| Compound | Space group | Theory | Result |
|---|---|---|---|
| InRhLa<sub>2</sub> | Pnma | DFT-r2SCAN | main component V<sub>zz</sub> of the EFG tensor at La -9.73 ×10²¹ V/m²; La quadrupolar asymmetry parameter η<sub>Q</sub> 0.80; La quadrupolar coupling magnitude 48.5 MHz; frequency of the uppermost La NQR line 9.67 MHz; main component V<sub>zz</sub> of the EFG tensor at Rh -14.9 ×10²¹ V/m²; Rh quadrupolar asymmetry parameter η<sub>Q</sub> 0.25 |
| PaLa<sub>2</sub>Na<sub>2</sub>Se<sub>6</sub> | C2/m | r2SCAN+rVV10 | ΔE to next VB (same spin) 1.70 eV; ΔE to VB top of opposite spin 1.72 eV |
| ZnNa<sub>2</sub>Si<sub>2</sub>O<sub>6</sub> | C2/c | DFT-r2SCAN | formation energy from the elements -2.53 eV atom⁻¹ |
| LiO<sub>8</sub> | R-3m | DFT-r2SCAN | average Bader charge of Li 0.91 e; average Bader charge of O -0.11 e |
| zinc blende ZnSe | - | DFT-r2SCAN | average Bader charge of Zn 0.83 e; average Bader charge of Se -0.83 e |
| Mo<sub>2</sub>Ta<sub>5</sub> | C2/m | DFT-r2SCAN | partial DOS of Ta 5d states at E<sub>F</sub> per eV and Ta atom 0.73; partial DOS of Mo 4d states at E<sub>F</sub> per eV and Mo atom 0.51 |
| Rh3Pt | Pm-3m | DFT-r2SCAN | Im ε<sub>inter</sub> at ħω = 0.5 eV 88; Im ε<sub>inter</sub> at ħω = 0.75 eV 64; Im ε<sub>inter</sub> at ħω = 1 eV 56; Im ε<sub>inter</sub> at ħω = 1.25 eV 48; Im ε<sub>inter</sub> at ħω = 1.5 eV 43; Im ε<sub>inter</sub> at ħω = 2 eV 28 |
| CaBi2O4 | C2/m | DFT-r2SCAN | Bi quadrupolar coupling magnitude 577 MHz; frequency of the uppermost Bi NQR line 95.3 MHz |